r2SCAN with HSE06 band edges gives Pt$_{7}$Cu/GaN (000$\bar{1}$) (remark: this method failed its lab check) a Schottky barrier to the conduction band of 1.16 eV and a Schottky barrier to the valence band of 1.99 eV.
r2SCAN+rVV10 with HSE06 band edges gives a rock-salt InTe (111) contact on grossite CaAl$_{4}$O$_{7}$ (110) (remark: this method failed a lab check: a barrier's change between two metals on one substrate) a Schottky barrier to the conduction band of 2.29 eV and a Schottky barrier to the valence band of 3.59 eV.